monoclinic Ni4AuCo3 in Cm by GGA-PBEsol => V/N 11.4 Å³ per atom
tetragonal Al6CuPtRh in P4mm by HSE => N(E) within ~0.2 eV of EF 0.329 states/eV per atom
rhombohedral VScMg2O6 in R3 by HSE => calculated direct gap Eg,dir 3.904 eV
In3Ga2P5 in R-3m by vdW-DF-cx => N(E) within ~0.2 eV of EF 0.495 states/eV per atom